Computed values

compound & symmetry & system & experimental value & functional & remark & result \\
\hline
Ga3Al5PAs7 & R3m & at 1.5 GPa & - & HSE06 hybrid DFT & - & atomic volume 22.1 A^3/atom \\
HfTiW2C3 & Cm & - & - & PET-OMat-S (machine-learned potential) & without LO-TO splitting & maximum zone-center phonon frequency (no LO-TO splitting) 722 1/cm \\
hexagonal TeZn & P6_422, No. 181 & - & TeZn (F-43m): band gap 2.2 eV (approximate) & TPSSh & - & calculated band gap 1.10 eV \\
Fe3PdPtNi7 & Pmmm & - & - & EAM (force field) & - & atomic volume 11.7 A^3/atom \\
tetragonal Ga2La4O & I4/mmm, No. 139 & - & - & HSE06 hybrid DFT & - & E_f -1.19 eV atom⁻¹ \\
rhombohedral AuIO2Sr2 & R-3m, No. 166 & - & - & r2SCAN meta-GGA & - & elastic constant C33 83.14 GPa; elastic constant C44 13.49 GPa; Poisson's ratio (Voigt–Reuss–Hill average) 0.335; longitudinal acoustic velocity (polycrystalline average) 3.528 km/s; polycrystalline transverse sound velocity 1.756 km/s; Debye temperature from elastic constants 200.7 K \\
orthorhombic CoCr5 & Cmmm, No. 65 & - & - & DFT-LDA & - & atomic volume 10.7 A^3/atom \\
trigonal Al2N2TaTi3 & P-3m1, No. 164 & P-3m1 chemical order, 0% hetero-pairs & - & r2SCAN meta-GGA & - & N(E) within ~0.4 eV of E_F 0.369 states/eV per atom; energy difference ΔE with respect to the P3m1 ordered configuration 8.332 meV atom⁻¹ \\
tetragonal CaNiSn & P4/nmm, No. 129 & uniaxial strain ε = +1% along [001] & - & GGA-PBEsol & - & calculated band gap 0.00 eV \\
monoclinic Al2GaP3 & Cc, No. 9 & uniaxial strain ε = -1% along [100] & - & PBEsol+D3(BJ) & - & calculated band gap 1.34 eV \\
hexagonal OSc3 & P6_322, No. 182 & under biaxial strain of +1% in the (0001) plane & - & GGA-PBEsol & - & atomic volume 17.5 A^3/atom \\
SnSe & I4/mmm & on the lattice of PbSe & unstrained SnSe (Pnma): refractive index 3.8 (at 589 nm) & r2SCAN+rVV10 & - & strong-absorption edge at α = 10 × 10⁴ cm⁻¹ 1.194 eV; reflectance at 589 nm 52.53 %; optical constant n at 589 nm 4.413; 589 nm extinction coefficient 2.808; optical constant n at 193 nm 1.279; 193 nm extinction coefficient 1.254 \\
rhombohedral ordered Ge0.125Si0.875 & R-3m, No. 166 & - & - & HSE06 hybrid DFT & - & calculated band gap 0.87 eV \\
trigonal BaO6RuTi & P312, No. 149 & - & - & HSE06 hybrid DFT & - & magnetic moment 0.22 μB per atom \\
monoclinic ordered TaSe0.75S1.25 & Cm, No. 8 & Cm chemical order, 58% hetero-pairs & - & DFT-LDA & - & N(E) within ~0.4 eV of E_F 0.470 states/eV per atom \\
Ga4SbAs3 & Cm & - & - & N12 & - & E_f -0.25 eV atom⁻¹ \\
monoclinic GaMg & C2/m, No. 12 & - & - & r2SCAN meta-GGA & - & cell parameter a 10.42 Å; length of lattice vector b 3.157 Å; lattice parameter c 4.822 Å; calculated density 4.132 g/cm3; mean nearest-neighbor separation 2.845 Å; conventional-cell β 107.7 ° \\
Ag2GaAsSe4 & I-4 & - & - & SCAN+rVV10 & - & electron band mass 0.43 m_e \\
cubic MnTe & F-43m, No. 216 & under biaxial strain of +0.75% in the (111) plane & - & GGA-PBEsol & - & magnetic moment 2.44 μB per atom \\
tetragonal CuLaOTe & P4/nmm, No. 129 & - & - & SCAN+rVV10 & - & electron band mass 0.41 m_e \\
monoclinic N3NbSr2 & C2/c, No. 15 & - & - & GGA-PBEsol & - & E_f -1.20 eV atom⁻¹ \\
cubic In2Zn & Fm-3m, No. 225 & - & - & r2SCAN meta-GGA & - & calculated density 7.002 g/cm3; mean nearest-neighbor separation 2.832 Å; cell parameter a 6.541 Å; average distance from the Zn site to its 8 nearest neighbors 2.832 Å \\
tetragonal Be2Cd3SSe4 & I-4m2, No. 119 & - & - & PET-MAD-S 1.6 (machine-learned potential) & - & lowest zone-centre optic mode frequency (negative when imaginary) 22.99 1/cm \\
monoclinic SeSnTe5Zn5 & Cm, No. 8 & - & - & GGA-PBEsol & - & calculated minimum vertical band gap 0.612 eV \\